r2SCAN meta-GGA predicts that cubic Mo in Im-3m, #229 (fully relaxed (110)[1-11] shear deformation) has a shortest Mo–Mo bond length at peak stress among bonds present in the unstrained crystal of 2.64 Å and a d_max(Mo–Mo) at peak stress over the neighbour pairs of the undeformed lattice of 3.40 Å.